crystal; case; functional; remark; hafnium 4f7/2 ionisation energy referred to the adsorbate-free surface's vacuum level after calibration against a single measured line [eV]
bare m-HfO2(001) surface; "surface Hf atom (bonded to 4 O and 2 H; 0.9 Å below the adsorbate-free surface's top heavy atom) beside reacted SiH4 (split into SiH3 (on Hf and O) and H (on Hf)), coverage 0.95 per nm²"; HSE06 ΔSCF on r2SCAN+rVV10 geometries; "its lab check passed, but had no case like this; the surface is metastable, as it has a lower form; its calibration, in a metal, may not carry over; other products may be lower; less sure for a transition metal in a compound"; 21.98
α-cristobalite SiO2(101) with 4.9 single silanols per nm²; "Hf atom (in Cl3HfMgO; bonded to O and 3 Cl) of the adsorbed product of the step Mg-O-H* + HfCl4 → Mg-O-HfCl3* + HCl (earlier: MgCp2 binds at O-H and loses Cp as CpH, then H2O replaces the grafted group's Cp with OH, releasing CpH), coverage 0.61 per nm²"; HSE06 ΔSCF on r2SCAN+rVV10 geometries; "its lab check passed, but had no case like this; its calibration, in a metal, may not carry over; the product may have lower forms; less sure for a transition metal in a compound"; 22.56